DFT results

* rhombohedral CdIn2SiO6 (#146), +2.25% biaxial strain in (0001), no Poisson relaxation: DFT (LDA) calculated band gap 1.05 eV
* NaKAuAs (Ama2): DFT-HSE06 density ρ 5.148 g/cc, average nearest-neighbor distance 2.839 Å, unit-cell parameter a 6.148 Å, lattice constant b 7.386 Å, c lattice constant 9.489 Å, average nearest-neighbor distance at the 15-coordinate Na site 3.596 Å
* tetragonal LaCuAl2Ga (#107), +3% biaxial strain in (001), no Poisson relaxation: DFT-r2SCAN (remark: without LO-TO splitting) ω_max(Γ) 265 cm-1
* orthorhombic TaNbWSi6 (#42): HSE12s density of states N(E) averaged over approximately E_F ± 0.2 eV 0.217 states/eV per atom
* orthorhombic Hf3VN4 (#25): PET-OMAD-S (machine-learned potential) (remark: without LO-TO splitting) ω_max(Γ) 678 cm-1
* Ti2TaW5 (C2/m): SG4 density of states N(E) averaged over approximately E_F ± 0.2 eV 0.953 states/eV per atom
* InAlPAs (Pmm2), -1.2% biaxial strain in the (010) plane: WC calculated direct gap E_g,dir 0.960 eV
* monoclinic ordered PbS0.25Te0.75 (#12): LC-ωPBE calculated direct gap E_g,dir 4.783 eV
* ZrRu2Si2 (I4/mmm): PET-OMat-S (machine-learned potential) (remark: without LO-TO splitting) ω_max(Γ) 476 cm-1
* orthorhombic ScV2N (#65): r2SCAN+SOC E_f -0.83 eV/atom
* BaSiO3 (R-3m), -4.5% uniaxial strain along [1-100]: rigid-ion Morse (force field) V/N 12.1 Å^3/atom
* trigonal MgHg5Se4Te2 (#157): DFT-PBEsol (remark: doubtful) c-axis lattice thermal conductivity at 300 K 0.538 W m⁻¹ K⁻¹
* tetragonal NbRuRhAl (#99): DFT-PBEsol V/N 14.3 Å^3/atom
* monoclinic GaAl5N5As (#8): OFR2 V/N 12.1 Å^3/atom
* Sr4O3F2 (C2/m): DFT (LDA) (remark: doubtful: it includes the strain energy of another functional's geometry) E_f -3.39 eV/atom
* trigonal ordered InSi0.5Ge0.5O3 (#157): MACE-MPA-0 (machine-learned potential) G_Hill 46.48 GPa, Hill-averaged Young's modulus 119.9 GPa, frequency of the highest optical mode at Γ in the computed cell 810.9 cm-1, E_mix (ref. InGeO3 and InSiO3, both P-31m) -12.20 meV per atom, Poisson's ratio (Voigt–Reuss–Hill average) 0.290, longitudinal sound velocity v_l (polycrystalline) 5.713 km s⁻¹
* In2PdNi (P4/mmm), +2.25% shear strain between [001] and [100]: DFT-HSE06 (remark: without LO-TO splitting) ω_max(Γ) 190 cm-1
* 4H-SnS2 (P63mc), +0.75% shear strain between [1-100] and [11-20]: TASK calculated direct gap E_g,dir 2.494 eV [experimental value: unstrained SnS2 (CdI2 type, P-3m1): smallest direct gap 2.88 eV (single crystal, forbidden direct transitions, optical absorption)]
* orthorhombic Hf3BN2 (#71), -2.25% equibiaxial strain in (001): DFT-r2SCAN maximum first-shell bond length around boron 2.314 Å, out-of-plane strain ε_⊥ for the (001) orientation 1.244 %
* tetragonal RbKPdH2 (#107): DFT-PBEsol E_f -0.23 eV/atom
* orthorhombic Au2HgSiS2Se2 (#42): DFT-r2SCAN E_f -0.21 eV/atom
* monoclinic I2BrF (#12): PET-MAD-S 1.6+D3(BJ) (machine-learned potential) G_Hill 4.28 GPa, Hill-averaged Young's modulus 10.93 GPa, frequency of the highest optical mode at Γ in the computed cell 399.4 cm-1, E_mix (ref. IBr and IF, both Cmcm) 3.068 meV per atom, Poisson's ratio (Voigt–Reuss–Hill average) 0.277
* triclinic ordered Cu2ZnSnSe3.5S0.5 (#1), at 1.5 GPa: DFT-r2SCAN maximum first-shell bond length around zinc 2.470 Å, relative change in volume ΔV/V_0 -2.154 %
* Al8P4As3Sb (P3m1), -2.25% uniaxial strain along [11-20], other dimensions held: DFT-PBEsol (remark: without LO-TO splitting) ω_max(Γ) 452 cm-1